Computed values

Crystal & Theory & Phonon free energy at 50 K [meV atom⁻¹] & Phonon free energy at 100 K [meV atom⁻¹] & Phonon free energy at 200 K [meV atom⁻¹] & Phonon free energy at 298 K [meV atom⁻¹] & Phonon free energy at 600 K [meV atom⁻¹] & Phonon free energy at 1000 K [meV atom⁻¹] \\
\hline
chrysoberyl (BeAl₂O₄) & r²SCAN & 100 & 100 & 98 & 91 & 40 & -78 \\